Simulation summary

r²SCAN gives neutral H in an interstitial position in ordered W<sub>0.5</sub>Mo<sub>0.5</sub> (Cmmm) (32-atom host supercell, Mo-rich regime) an energy of formation of 0.7 eV.